DFT results

hexagonal Pt₃Rh₃Mo₂ in #187
functional: r²SCAN
C_abs/V of a small sphere in water (400–700 nm): 6.1 μm²/μm³
C_abs/V of a small sphere in water (700–1350 nm): 2.7 μm²/μm³

tetragonal Ga₄Rh₅Hf in #123
functional: r²SCAN
C_abs/V of a small sphere in water (400–700 nm): 15 μm²/μm³
C_abs/V of a small sphere in water (700–1350 nm): 5.4 μm²/μm³

BaCu3Ga in Imma
functional: r²SCAN
C_abs/V of a small sphere in water (400–700 nm): 26 μm²/μm³
C_abs/V of a small sphere in water (700–1350 nm): 5.4 μm²/μm³

hexagonal Fe₃TaB₂ in #191
functional: r²SCAN
C_abs/V of a small sphere in water (400–700 nm): 13 μm²/μm³
C_abs/V of a small sphere in water (700–1350 nm): 4.2 μm²/μm³

hexagonal PbCuY in #186
functional: r²SCAN
C_abs/V of a small sphere in water (400–700 nm): 13 μm²/μm³
C_abs/V of a small sphere in water (700–1350 nm): 2.5 μm²/μm³

rhombohedral AlGa₂Pt₄Ca in #166
functional: r²SCAN
C_abs/V of a small sphere in water (400–700 nm): 24 μm²/μm³
C_abs/V of a small sphere in water (700–1350 nm): 4.6 μm²/μm³

hexagonal Sn₂Al₄La₃ in #189
functional: r²SCAN
C_abs/V of a small sphere in water (400–700 nm): 12 μm²/μm³
C_abs/V of a small sphere in water (700–1350 nm): 3.4 μm²/μm³

hexagonal PtNiSr in #194
functional: r²SCAN
C_abs/V of a small sphere in water (400–700 nm): 12 μm²/μm³
C_abs/V of a small sphere in water (700–1350 nm): 4.2 μm²/μm³